Au3Cu3Se8Ta2 (space group C222, No. 21) was studied in strained cells' levels (r2SCAN, without spin-orbit coupling), where its hole deformation potential equals 0.9 eV.

Ag3Ge4Li5Mg4Te16 (space group P-4, No. 81) was studied in Meep, on r2SCAN with the gap of HSE06, where its ER of the wire-grid polarizer (WGP) at 248 nm equals 59.4 dB and its transmittance of the wire-grid polariser at a wavelength of 248 nm equals 41 %.

When BaNb2O6 (orthorhombic) is measured, the static permittivity is 30 (ceramic, at microwave frequency). BaNb2O6 (space group R3m, No. 160) was studied in r2SCAN, where its εs equals 36.3.

C4Si3 (space group Pbam, No. 55) was studied in r2SCAN+rVV10, where its energy width ΔE of the transparent range above the lowest plasmon resonance equals 3.68 eV, its bandwidth of hyperbolic dispersion equals 0.95 eV, its C* equals 3, its lightness L* equals 49, its CIELAB red–green component equals -1 and its b* equals -3.

Within r2SCAN+rVV10, ordered RbSn0.5Si0.5Te2 (space group P2_1/c, No. 14) is found to have a shear elastic modulus of 7 GPa and an elastic modulus (E) of 18 GPa.

As2MoTe2 (space group P3m1, No. 156) was studied in r2SCAN+rVV10, where its bulk modulus K equals 33 GPa.

Within r2SCAN, Fe4Co4BeAl3Si4 (space group P-43m) is found to have a total magnetic moment per atom of 0.00 μB per atom.

Mo4Te5Se3 (space group R3m) was studied in r2SCAN+rVV10, where its bulk modulus K equals 42 GPa.

Within Boltzmann equation in PET-MAD, on a structure that the potential relaxed and DFT didn't, BaRbSb (space group Pnma, No. 62) (temperature: 300) is found to have an off-diagonal fraction κOD/κL at 300 K (phonon Boltzmann transport, MLFF) of 11.00 %, a four-phonon scattering fraction for heat-carrying phonons at 300 K (BTE, MLIP) of 14.0 %, a phonon MFP at 50% of cumulative κL at 300 K from the Boltzmann transport equation with an MLIP of 9.4 nm, a BTE-calculated a-axis lattice thermal conductivity κL at T = 300 K using a machine learning potential (MLP) of 0.68 W/m-K, a BTE-calculated LTC along the b axis at 300 K using a machine-learning force field (MLFF) of 1.03 W/m-K and a c-axis κ_lat at 300 K from Boltzmann transport with a machine-learned force field of 1.01 W/m-K.

Within HSE06, IrLaSc2Te6 (space group Cmc2_1, No. 36) is found to have a total magnetic moment per atom of 0.00 μB per atom.

Within r2SCAN with the gap of HSE06, with independent particles, Ca3Ta4O12F2 (space group R-3m) is found to have an imaginary refractive index k of the film at 365 nm of 0.00 and a refractive index n of the film at 365 nm of 2.09.

The (112) surface of Si2Te3 (space group Cm) was studied in r2SCAN, where its surface energy equals 0.20 J/m².

ordered In0.5Al1.5Te3 (space group Pm, No. 6) was studied in r2SCAN, where its bulk modulus K equals 24 GPa.

FeO4Sb (space group Cmmm, No. 65) was studied in HSE06, on the structure from r2SCAN+U, of the electrons alone, at long wavelengths, where its optical birefringence equals 0.191 and its index of refraction equals 2.158.

Within r2SCAN+rVV10, the (1 1 0) IrTe3 surface (space group Im-3, No. 204) is found to have a surface energy of 0.07 J/m².

Within r2SCAN, with independent particles, NbRe2B (space group Cmcm) is found to have an imaginary refractive index k of the film at 365 nm of 3.51 and a refractive index n of the film at 365 nm of 3.82.